Computed values

InS [R3m] by HSE06@PBE → calculated band gap 1.28 eV; vs lab value: InS (orthorhombic, Pnnm): band gap 1.9 eV